At the DFT (r2SCAN) level, C on O's site with added H near the interface of amorphous SiO2 on amorphous InGaZnO4 (2.2 Å into the amorphous InGaZnO4 from interface 2) (remark: one site in one model; a metastable level in HSE06; the glass itself may hold the carrier; the passivant doesn't stay bonded at the defect; includes a wider rearrangement of the stack; an unsure charge correction; the same calculation in HSE06 missed its lab check) shows a thermodynamic charge-state transition energy (+4/+3) measured from the valence band top of amorphous InGaZnO4 of 0.67 eV.